DFT-r2SCAN run on YNaSTe (#160) finished: wavenumber of the lowest-lying optical phonon at the Brillouin zone centre (negative if imaginary) = 83.31 cm^-1
RPA@r²SCAN run on Zr₃C₂N (#164) (remark: doubtful: it includes the strain energy of another functional's geometry) finished: ΔE_f = -1.34 eV atom⁻¹
sX-LDA run on copper(III) fluoride (#182), -3% biaxial strain in (101̄0), no Poisson relaxation finished: calculated E_g^dir = 0.531 eV
DFT-r2SCAN run on LaPdGe₂Si (#107) finished: mean atomic volume = 19.6 Å^3/atom
r²SCAN+rVV10 run on SnClI (#62) finished: wavenumber of the lowest-lying optical phonon at the Brillouin zone centre (negative if imaginary) = 21.16 cm^-1
DFT-r2SCAN run on V6Sn2O (P-3m1) finished: ρ_calc = 7.373 g/cm^3, mean NN distance = 2.172 Å, unit cell dimension a = 5.710 Å, unit-cell edge length c = 4.460 Å, mean radius of the first coordination shell around the vanadium site = 1.992 Å
r²SCAN+D4 run on AgCuF6 (P312), +3.6% shear strain between [11-20] and [1-100] finished: highest spin moment of any atom = 1.060 μ_B, total energy per atom referenced to zero strain = 1.380 meV per atom, σ_shear = 1.048 GPa
DFT-HSE06 run on LaBiAl₂O₆ (#44), -3% [100] uniaxial strain finished: wavenumber of the lowest-lying optical phonon at the Brillouin zone centre (negative if imaginary) = 67.40 cm^-1